Calculated properties

TlNiGaF₆ (112̄0) surface [P312, No. 149], 10.4 Å thick film by HISS -> calculated energy band gap 6.4 eV
SrAl₂H₂, (112̄0) slab, roughly 14 Å in thickness, outermost H sites occupied by Cl by r²SCAN -> calculated energy band gap 0.0 eV
Pd₄Ag (010) surface [Immm, No. 71], 7.8 Å thick film by HISS -> calculated energy band gap 0.0 eV
TaAsO₅ (100) surface [P4/n, No. 85], 6.6 Å thick film by HSE -> calculated energy band gap 4.4 eV
Sc3PtGa2Al3 [P-62m], (10-10) surface, 5.8 Å film by HSE -> calculated energy band gap 0.0 eV
Sc₅TiAs₆ (010) surface [C2/m, No. 12], 11.4 Å thick film by HSE -> calculated energy band gap 0.0 eV
Rb₂TeCl₂Br₄ (101) surface [I4/m, No. 87], 18.3 Å thick film by HSE -> calculated energy band gap 3.0 eV
YbRu2Ge2 [I4/mmm], (100) surface, 10.5 Å film by HSEsol -> calculated energy band gap 0.0 eV
MgCu₂In₂S₅ [Cm, No. 8] by HSE -> calculated energy band gap 1.3 eV
Cs₂CeCl₆ (0001) surface [P3̄m1, No. 164], 18.0 Å thick film by N12-SX -> calculated energy band gap 4.0 eV
SrPdNiSb₂ (100) surface [P4/nmm, No. 129], 6.8 Å thick film by PBEsol+DMFT -> calculated energy band gap 0.0 eV
Sr₄Mg₃Ag (110) surface [P4/mmm, No. 123], 8.6 Å thick film by r2SCAN+rVV10 -> calculated energy band gap 0.0 eV